First-principles data

compound & symmetry & system & method & result \\
\hline
SnGe3O8 & Immm & (001) surface & DFT-r2SCAN & IP 7.7 eV \\
Bi2 O2 Te1 & #139 & - & DFT-HSE06 & calculated direct gap E$_g$^dir 1.72 eV \\
Mo4 Ru1 Si3 & #140 & - & DFT-r2SCAN & volume 14 A^3/atom \\
In1 S4 Sc1 Tl2 & #164 & - & r²SCAN+rVV10 & volume 23 A^3/atom \\